First-principles data

1. aqueous conversion of [Ce(C2H3O2)2(H2O)6]²⁺ (bicapped square antiprismatic, singlet, ligand bound by 4 carboxyl O) to [Ce(C2H3O2)2(H2O)7]²⁺ (capped square antiprismatic, singlet, ligand bound by 2 carboxyl O), balanced by liquid water; ligand, in any protonation state: acetate: PBE0-D3(BJ)/SMD//B3LYP-D4 with no outer waters (remark: not checked against measurements) Gibbs energy change under standard-state conditions at 25 °C 10.2 kJ/mol
2. a bilayer of SnSSe (Se-Sn-S from the bottom) on GaSe in AbbA AcB stacking, sites lettered from the bottom, anions in capitals, strained to a common lattice: rev-vdW-DF2 (remark: not checked against measurements; sensitive to the choice of valence shells) relative energy ΔE referenced to AbbA BaC stacking 71.77 meV per unit cell, van der Waals gap (distance between facing atomic planes) 3.817 angstrom
3. glassy Ga2O3, O atom (bonded to 3 Ga; 3.14 Å from the defect) at interstitial H (charge -1; as a hydroxyl; nearest metals Ga at 2.4 Å, Ga at 2.5 Å, Ga at 2.7 Å, Ga at 2.7 Å and Ga at 2.8 Å): r²SCAN (remark: such values missed their lab check; a learned potential made the glass; metals trap two of the electrons) ¹⁷O quadrupole coupling constant (C_Q) 5.62 MHz, electric-field-gradient (EFG) asymmetry η 0.53
4. aqueous [Ag(C2H4NO2)2]⁻, distorted T-shaped, singlet, ligand bound by 2 amine N and 1 carboxyl O; ligand, in any protonation state: glycinate: ωB97M-V/SMD//B3LYP-D4 with no outer waters HOMO level -8.938 eV, E_LUMO (possibly a diffuse state) 0.898 eV, gas-to-solution transfer energy (continuum solvent model) -411.0 kJ/mol, dipole moment about the center of mass 24.76 D
5. ordinary near-interface As–As bond in Al2O3/GaAs(001) (As-terminated substrate), 1.5 Å into the GaAs from interface 2, the lower As-terminated (001) face of GaAs against Al2O3, total charge 0, reaction: As-As + H2O → As-OH + H-As: r²SCAN (remark: one path at one site in one model; may include a change elsewhere in the stack; more than one step, with one saddle converged; not checked against measurements) TS energy referenced to the separated reactants, neutral site and gas-phase H2O 1.31 eV
6. rutile germanium dioxide in P42/mnm, point defect Ba_{Ge}: HSE06 (remark: not converged with the cell's size; the host's gap may be too narrow) (+1/0) thermodynamic transition level above the valence band edge 0.33 eV, (+1/0) thermodynamic transition level below the conduction band edge 3.45 eV
7. amorphous In-Ga-O with In:Ga = 1:2, O atom (neighbours Ga at 1.86 Å (which has 5 O), Ga at 1.93 Å (5 O), In at 2.44 Å (6 O); 2.87 Å from the defect) at an O vacancy (charge +2; the missing O was bonded to 1 In and 2 Ga; nearest metals Ga at 2.1 Å, Ga at 2.4 Å, Ga at 2.8 Å, In at 3.2 Å and Ga at 3.4 Å), 1 eV broadening, energy scale calibrated to ZnO's measured peak: r²SCAN with half a core hole (remark: such values missed their lab check; a learned potential made the glass; includes a lasting rearrangement of the glass) X-ray absorption onset E_onset at the O K edge (0.25 Mb criterion) 531.28 eV, intensity-weighted mean energy of the O K-edge absorption (528–548 eV) 538.56 eV, energy of the 1st of 4 peaks in the oxygen K-edge X-ray absorption spectrum 532.9 eV, energy position of oxygen K-edge XANES peak 2 of 4 536.0 eV, E_peak (O K-edge absorption, peak 3 of 4) 538.0 eV, X-ray absorption peak energy E_p (O K edge, 4th of 4 peaks) 546.6 eV
8. surface reaction Co(CH3NC(CH3)NCH2)(Me-amd)(ads) → Co(Me-amd)(ads) + CH3NC(CH3)NCH2(ads) on CoSi2(110) (Co/Si termination), Me-amd: N,N'-dimethylacetamidinate: r²SCAN+rVV10//rev-vdW-DF2 (remark: the same calculation in rev-vdW-DF2 missed its lab check) activation energy from the adsorbed reactant 0.43 eV
9. regular Si-O bond in the near-interface region of SiO2 on the (001) surface of Si0.75Ge0.25 strained to Si, 0.6 Å into the Si0.75Ge0.25 from interface 1, total charge 0, reaction: Si-O + NH3 → Si-NH2 + H-O: r²SCAN+rVV10 (remark: one path at one site in one model; the bonds that change differ from those named; not checked against measurements) E_IS relative to neutral site + NH3(g) 0.03 eV, TS energy referenced to the separated reactants, neutral site and gas-phase NH3 1.88 eV, energy change from the isolated neutral site and gaseous NH3 to the final state 1.63 eV
10. amorphous In-Zn-O with In:Zn = 1:1, O atom (bonded to 2 In and 2 Zn at 1.90 to 2.19 Å), defect-free, quenched sample 5: LAK on r²SCAN geometries (remark: such values missed their lab check; a learned potential made the glass) ¹⁷O quadrupole coupling constant (C_Q) 1.53 MHz
11. ZnO(10-10) (wurtzite), fluorinated, 11.9 F per square nanometre, Br atom (bonded to 2 Zn of the surface; accepting an H bond from O) of reacted HBr (split into Br (on Zn) and H (on O)), coverage 0.75 per nm²: HSE06 ΔSCF on r²SCAN+rVV10 geometries (remark: not checked against measurements; the surface is metastable, as it has a lower form; other products may be lower) Br 3d5/2 binding energy shift relative to Br bonded to H in gas-phase HBr -1.85 eV
12. GaAs(100)-(2×2), ending in As-S pairs, recoil ejection of As from the surface, kick along the outward normal to the As atom, which has 2 As-Ga and 1 As-S bonds to the surface and is outermost, 1.28 nm² cell at 0 K, one trajectory after a recoil of 6.679 eV: r²SCAN molecular dynamics As rise (t = 14.13 fs) 0.57 angstrom, As rise (t = 26.57 fs) 1.01 angstrom, As rise (t = 45.19 fs) 1.54 angstrom, As rise (t = 69.89 fs) 2.01 angstrom, As rise (t = 120.85 fs) 2.51 angstrom, As rise (t = 205.79 fs) 3.02 angstrom
13. interstitial O near the a-Al2O3/a-InGaZnO4 interface, 1.5 Å into the amorphous InGaZnO4 from interface 2, bonded to 1 In + 2 O at charge +2, bonded to 1 Al + 1 Ga + 1 In + 1 Zn at charge -2, Fermi level at the VBM of amorphous InGaZnO4, against O2 molecules: HSE06 (remark: one site in one model; includes a wider rearrangement of the stack; not converged with the cell's size; its depth differs with its charge; not checked against measurements) formation energy of the -2 charge state 4.09 eV
14. gas-phase dissociative ionization e⁻ + AsMe2Ph → AsMePh + CH3⁺ + 2 e⁻: CCSD(T)//ωB97X-D3(BJ) (remark: not checked against measurements) thermochemical threshold at 0 K 12.47 eV
15. clean (0001) surface of β-Si3N4, F atom (in F3W; bonded to W, and to Si of the surface) of the adsorbed product of the step WF5* → WF4* + F* (earlier: WF6 dissociates at its bond to F), coverage 0.67 per nm²: PBEsol ΔSCF on r²SCAN+rVV10 geometries (remark: its lab check passed, but had no case like this; the surface is metastable, as it has a lower form; the product may have lower forms) BE(F 1s) relative to E_vac of the surface prior to adsorption (single-line experimental calibration) 692.14 eV
16. 2D Si2STe (SnS prototype), top Si+S, bottom Si+Te, in a form with no polar shift, on its own relaxed lattice: r²SCAN+rVV10 (remark: not checked against measurements; the gap closes away from the polar form, so it's sensitive to the k-mesh) total-energy difference E − E(polar) 301.53 meV per 4-atom cell